First-principles data

Q: What does optB88-vdW//rev-vdW-DF2 give for the reaction Al(CH3CH(CH2)CH3)3I* + Cu* → Al(CH3CH(CH2)CH3)2I* + Cu(CH3CH(CH2)CH3)* on Al-terminated θ-CuAl2(001) (remark: the same calculation in rev-vdW-DF2 missed its lab check; the surface itself rearranges; the saddle is only one stage's, and another may be higher; DFT didn't follow the whole path; the saddle is mainly another motion than the bond's breaking)?
A: The activation energy E_a (reference: reactants adsorbed separately) is 0.55 eV.

Task: estimate the B2GP-PLYP-D3(BJ)//ωB97X-D3(BJ) result for the gas-phase dissociative ionization e⁻ + Rh(hfac)(C2H4) → Rh(hfac)⁺ + C2H4 + 2 e⁻ (hfac: hexafluoroacetylacetonato) (remark: not checked against measurements).
Answer: thermochemical threshold E_th(0 K) 10.10 eV

Q: What does harmonic transition-state theory on optB88-vdW//rev-vdW-DF2 give for the reaction SiBr2Cl2* → SiBr2Cl* + Cl* on Si-terminated TaSi2(10-12) (remark: the same calculation in rev-vdW-DF2 missed its lab check on barriers)?
A: The log10(k_1/s⁻¹), forward step, T = 200 °C is 5.8, the log10(k_1/s⁻¹), forward step, T = 300 °C is 6.9, the log10(k_1/s⁻¹), forward step, T = 400 °C is 7.8, the log10 of the backward rate constant in site⁻¹ s⁻¹ at 300 °C and unit coverages is -2.6 and the log10 of the reactive sticking probability at 300 °C is -5.2.

Q: What does r²SCAN give for the H-Ge pair (H_{i}–Ge_{Si}) in 4H-silicon carbide (4H polytype, charge +1, Cs symmetry, local vibrational mode: the 2nd highest of 2, a bend or wag of H across its bond to C)?
A: The harmonic frequency shift on substituting ³⁰Si for ²⁸Si at a neighboring site 1.78 Å from the defect H atom is -3.3 cm-1.

Task: estimate the ωB97M-V//ωB97X-D3(BJ) result for gaseous W(iPr)Cl5 (name: pentachloro(isopropyl)tungsten).
Answer: energy change on relaxation and rearrangement of the cation after vertical ionization -2.74 eV and energy change on structural relaxation of the anion after vertical electron attachment -0.28 eV

Task: estimate the ωB97M-V//ωB97X-D3(BJ) result for gaseous Ir(OAc)2⁺ (cation of: bis(acetato)iridium).
Answer: ground-state spin multiplicity (2S + 1) 3

Task: estimate the rev-vdW-DF2 result for the surface reaction SiH2I2(ads) → SiHI2(ads) + H(ads) on C49-TiSi2(021) with Si termination (lattice parameters a < c < b) (remark: it probably has a faster way to split; the saddle is mainly another motion than the bond's breaking; further bonds break past the saddle).
Answer: TS Si···H distance (bond cleavage) 1.57 angstrom, magnitude of the imaginary frequency at the transition state in the rigid-slab approximation 64 cm-1, net Bader charge on the adsorbate in the activated complex -0.16 e and zero-point vibrational energy correction to the forward reaction barrier -0.05 eV

Q: What does rev-vdW-DF2 give for Ta(CH3CH(CH2)CH3)Br4 adsorbed on Al-terminated Al3Ta(110)?
A: The q_ads (Bader) is -1.65 e, the change in work function due to adsorption of one adsorbate per 1.4 nm² is 0.46 eV and the maximum harmonic vibrational wavenumber of the adsorbate is 3009 cm-1.